DFT results

formula & space group & method & result \\
\hline
Pt$_3$Zn$_7$ & C2/m & r²SCAN & elastic constant (C44) 62.3 GPa; elastic constant (C55) 29.9 GPa; elastic constant (C66) 59.7 GPa; elastic constant (C15) 21.6 GPa; elastic constant (C25) 2.5 GPa; elastic constant (C35) -21.5 GPa \\
BaLaNi2Ge4 & Amm2 & r²SCAN & elastic constant (C11) 153 GPa; elastic constant (C12) 47.1 GPa; elastic constant (C13) 62.1 GPa; elastic constant (C22) 124 GPa; elastic constant (C23) 58.8 GPa; elastic constant (C33) 127 GPa \\
Mn$_6$AlGe & Pm-3 & r²SCAN & elastic constant (C11) 194 GPa; elastic constant (C12) 14.6 GPa; elastic constant (C44) 50.3 GPa \\
Sc$_3$Ti$_2$NbN$_6$ & C2/m & r²SCAN & elastic constant (C44) 192 GPa; elastic constant (C55) 191 GPa; elastic constant (C66) 182 GPa; elastic constant (C15) -20.3 GPa; elastic constant (C25) 19.5 GPa; elastic constant (C35) -0.1 GPa \\
CrV$_2$O$_5$ & Cc & r²SCAN+U & elastic constant (C44) 104 GPa; elastic constant (C55) 93.9 GPa; elastic constant (C66) 97.1 GPa; elastic constant (C15) 37.7 GPa; elastic constant (C25) 4.5 GPa; elastic constant (C35) -13.1 GPa \\
MnPd$_4$In & C2/m & r²SCAN & elastic constant (C44) 79.8 GPa; elastic constant (C55) 43.8 GPa; elastic constant (C66) 70.3 GPa; elastic constant (C15) 9.1 GPa; elastic constant (C25) 6.9 GPa; elastic constant (C35) -9.9 GPa \\
Ti$_3$TaZn$_2$ & Pmmm & r²SCAN & elastic constant (C11) 190 GPa; elastic constant (C12) 106 GPa; elastic constant (C13) 78.9 GPa; elastic constant (C22) 156 GPa; elastic constant (C23) 123 GPa; elastic constant (C33) 160 GPa \\
Ru$_4$Al$_3$Ge & Pmmm & r²SCAN & elastic constant (C44) 109 GPa; elastic constant (C55) 128 GPa; elastic constant (C66) 123 GPa \\